Calculated properties

When a Ga atom (bonded to 4 O; 3.82 Å from the defect) at interstitial H (charge -1; as H on metal; nearest metals Ga at 1.6 Å, Zn at 1.8 Å, Ga at 2.8 Å, Ga at 2.9 Å and Ga at 3.0 Å) in amorphous InGaZnO_x (In/Ga/Zn molar ratio 1/4/1) is calculated with LAK on r2SCAN geometries (remark: such values missed their lab check; a learned potential made the glass; usually not the lowest form at this charge), the C_Q (e²qQ/h) of ⁷¹Ga is 18.3 MHz. When a Ga atom (neighbours O at 1.87, 1.91, 1.96 and 2.24 Å; H at 1.64 Å; nearest metal Ga at 2.81 Å; 1.64 Å from the defect) at an O vacancy holding one H (charge +1; as H on metal; the missing O was bonded to 2 In and 2 Ga; nearest metals Ga at 1.8 Å, In at 2.2 Å, Ga at 2.3 Å, In at 2.4 Å and Ga at 3.4 Å) in amorphous In-Ga-O with In:Ga = 2:1 is calculated with LAK on r2SCAN geometries (remark: such values missed their lab check; a learned potential made the glass; the structure isn't a minimum in HSE06; the sign means little, as η is near 1), the C_Q (e²qQ/h) of ⁷¹Ga is 18.9 MHz and the EFG tensor asymmetry is 0.94. When a Ga atom (bonded to 5 O; 2.48 Å from the defect) at an O vacancy holding one H (charge -1; as H on metal; the missing O was bonded to 4 Ga; nearest metals Ga at 1.4 Å, Ga at 1.8 Å, Ga at 2.3 Å, Ga at 2.5 Å and Ga at 3.3 Å) in amorphous In-Ga-O with In:Ga = 1:5 is calculated with HSE06 on r2SCAN geometries (remark: such values missed their lab check; a learned potential made the glass; it may ionize in a larger cell; metals trap two of the electrons, and in HSE06 such forms are almost never as stable as charge +1), the C_Q (e²qQ/h) of ⁷¹Ga is -15.6 MHz. When a Ga atom (with a share of the trapped electrons; neighbours O at 1.86, 1.87 and 1.94 Å; nearest metal Ga at 2.41 Å; 3.94 Å from the defect) at interstitial H (charge -1; as a hydroxyl; nearest metals Ga at 2.4 Å, Ga at 2.5 Å, Ga at 2.6 Å, Ga at 3.1 Å and Ga at 3.2 Å) in amorphous Ga-Zn-O with Ga:Zn = 5:1 is calculated with LAK on r2SCAN geometries (remark: such values missed their lab check; a learned potential made the glass; metals trap two of the electrons; includes a lasting rearrangement of the glass), the C_Q (e²qQ/h) of ⁷¹Ga is -19.4 MHz and the EFG tensor asymmetry is 0.30.